{"formula": "rhombohedral ZnCdLi2P2", "sg": "R3m", "case": "Al-on-Zn substitution (Al_Zn), under +2% of biaxial strain in the (0001) plane ({111} on the underlying cubic axes), 1 in 4", "xc": "DFT-PBEsol", "lattice constant a [Å]": 4.227, "lattice constant c [Å]": 20.18, "mean distance from the doped site to its 4 nearest neighbours [Å]": 2.477, "change in volume per atom [%]": 0.060}